Calculated properties

RbNaZrBr6 (P-31c, trigonal); r²SCAN+rVV10; E_hull 42 meV/atom; cohesive energy (E_coh) 3.60 eV per atom; crystal density 3.50 g/cc
SrBi2Se4 (R-3m, rhombohedral); r²SCAN+rVV10; E_hull 37 meV/atom; cohesive energy (E_coh) 3.51 eV per atom; crystal density 6.60 g/cc; formation energy with SOC -0.886 eV per atom